First-principles data

Crystal, Space group, System, expt., Theory, Remark, Result
monoclinic V2SnPtS7Te, No. 8, -, -, r2SCAN, -, density of states within about 0.4 eV of the Fermi level 0.391 states/eV per atom; spin polarisation near the Fermi level 42.52 %; largest spin moment on one atom 1.408 μB; energy of mixing from Sn3PtS7Te and V3PtS7Te in the R3m structure 30.73 meV/atom
In5GaAs2Sb4, Pm, "Ge substituting for Sb (site 4 of 4), 1 in 8", -, r2SCAN+SOC, -, density of states within about 0.4 eV of the Fermi level 0.469 states/eV per atom
Nb3WMn8, P3m1, "Cu substituting for Mn (site 2 of 4), 1 in 24", -, r2SCAN, -, density of states within about 0.4 eV of the Fermi level 1.252 states/eV per atom
tetragonal Zr4AuAs, No. 124, "Sc-for-Zr substitution, site fraction 1/16", -, GAM, -, density of states within about 0.4 eV of the Fermi level 0.857 states/eV per atom
NbNiSi2, P4/nmm, "neutral Si vacancy (8-fold site), 32-atom cell", -, r2SCAN, -, density of states within about 0.4 eV of the Fermi level 0.479 states/eV per atom; spin polarisation near the Fermi level -9.26 %; largest spin moment on one atom 0.490 μB
orthorhombic YNi2Zn, No. 51, -, -, r2SCAN, -, density of states within about 0.4 eV of the Fermi level 0.671 states/eV per atom
triclinic CoAl3, No. 2, "neutral Al vacancy (site 5 of 7), 32 atoms per supercell", -, r2SCAN+rVV10, -, density of states within about 0.4 eV of the Fermi level 0.355 states/eV per atom
orthorhombic Ba3SrZn8Al2Sn6, No. 42, -, -, HSE06, doubtful, density of states within about 0.4 eV of the Fermi level 0.197 states/eV per atom
rhombohedral WTi2VC4, No. 166, -, -, optB88-vdW, -, density of states within about 0.4 eV of the Fermi level 0.381 states/eV per atom
cubic Cu7Si, No. 225, "Ga-for-Si substitution, site fraction 1/4", -, r2SCAN, -, density of states within about 0.4 eV of the Fermi level 0.270 states/eV per atom
Pt2Cu, C2/m, "Zn substituting for Cu (next to 2 Cu and 10 Pt), 25% Zn", -, PBEsol, -, density of states within about 0.4 eV of the Fermi level 0.792 states/eV per atom
cubic Fe5Si3, No. 229, -, "Fe5Si3 (D8_8 (Mn5Si3 type), P63/mcm): ordered moment = 1.55 μB (for Fe, 0 K, 6g site)", PBEsol, -, density of states within about 0.4 eV of the Fermi level 0.622 states/eV per atom; spin polarisation near the Fermi level 26.52 %; largest spin moment on one atom 2.421 μB
VFePtPd, I-4m2, -, -, BEEF-vdW, doubtful, density of states within about 0.4 eV of the Fermi level 0.943 states/eV per atom; spin polarisation near the Fermi level -62.55 %; largest spin moment on one atom 2.672 μB
half-Heusler TiNiSb, -, -, -, r2SCAN, -, density of states within about 0.4 eV of the Fermi level 1.142 states/eV per atom
tetragonal MnCo5Al4, No. 123, "neutral Al vacancy (site 2 of 2), 40 atoms per supercell", -, PBEsol, -, density of states within about 0.4 eV of the Fermi level 0.628 states/eV per atom; spin polarisation near the Fermi level 33.62 %; largest spin moment on one atom 2.614 μB
cubic PdAgTl2Cl6, No. 225, "neutral Ag vacancy, 40 atoms per supercell", -, r2SCAN, doubtful, density of states within about 0.4 eV of the Fermi level 0.204 states/eV per atom